First-principles data

AuZn6Ga12 [R-3] by r2SCAN => EFG Vzz (Au) 25.5 ×10²¹ V/m², EFG asymmetry parameter η at the Au site 0.00, magnitude of CQ(Au) 337 MHz, highest nuclear quadrupole resonance frequency of gold 169 MHz
TaNi2Ir [P4/mmm] by r2SCAN => EFG Vzz (Ir) -11.3 ×10²¹ V/m², EFG asymmetry parameter η at the Ir site 0.00, magnitude of CQ(Ir) 223 MHz, highest nuclear quadrupole resonance frequency of iridium 112 MHz
AuIr3Zn4 [I4/mmm] by r2SCAN => EFG Vzz (Au) -0.10 ×10²¹ V/m², EFG asymmetry parameter η at the Au site 0.00, magnitude of CQ(Au) 1.28 MHz, highest nuclear quadrupole resonance frequency of gold 0.641 MHz
PdPt2Y2 [P4/mbm] by r2SCAN => EFG Vzz (Pt) 30.9 ×10²¹ V/m², EFG asymmetry parameter η at the Pt site 0.18
Ca3PdPt [P21/c] by r2SCAN => EFG Vzz (Pt) -15.5 ×10²¹ V/m², EFG asymmetry parameter η at the Pt site 0.89
FeInIrO6 [P-31c] by r²SCAN+U => EFG Vzz (Ir) 2.74 ×10²¹ V/m², EFG asymmetry parameter η at the Ir site 0.17, magnitude of CQ(Ir) 54.1 MHz, highest nuclear quadrupole resonance frequency of iridium 27.2 MHz
As2IrLa2O2Rh [P-4m2] by r2SCAN => EFG Vzz (Rh) 0.36 ×10²¹ V/m²
Al6AuNi5 [Cmmm] by r2SCAN => EFG Vzz (Au) -2.19 ×10²¹ V/m², EFG asymmetry parameter η at the Au site 0.50, magnitude of CQ(Au) 29.0 MHz, highest nuclear quadrupole resonance frequency of gold 15.1 MHz
Ba3In3Pt2 [Cmcm] by r2SCAN => EFG Vzz (Pt) -18.9 ×10²¹ V/m², EFG asymmetry parameter η at the Pt site 0.62
Ca2Pd2Hg [Immm] by r2SCAN => EFG Vzz (Hg) 36.8 ×10²¹ V/m², EFG asymmetry parameter η at the Hg site 0.56, magnitude of CQ(Hg) 345 MHz, highest nuclear quadrupole resonance frequency of mercury 181 MHz
Cu2PtGa [P4/mmm] by r2SCAN => EFG Vzz (Pt) -12.4 ×10²¹ V/m², EFG asymmetry parameter η at the Pt site 0.00
Ba2IrO6Pd [C2/m] by r2SCAN => EFG Vzz (Ir) 33.3 ×10²¹ V/m², EFG asymmetry parameter η at the Ir site 0.40
AuCuMg3Y3Zn [P-6] by r2SCAN => EFG Vzz (Au) 18.9 ×10²¹ V/m², EFG asymmetry parameter η at the Au site 0.00
Ni2RuIr [Cm] by r2SCAN => EFG Vzz (Ir) -8.56 ×10²¹ V/m², EFG asymmetry parameter η at the Ir site 0.42
CuIrO6Zn2 [P21/c] by r²SCAN+U => EFG Vzz (Ir) 22.5 ×10²¹ V/m², EFG asymmetry parameter η at the Ir site 0.30, magnitude of CQ(Ir) 443 MHz, highest nuclear quadrupole resonance frequency of iridium 225 MHz
BaAu2Zn3 [P6/mmm] by r2SCAN => EFG Vzz (Au) -11.7 ×10²¹ V/m², EFG asymmetry parameter η at the Au site 0.00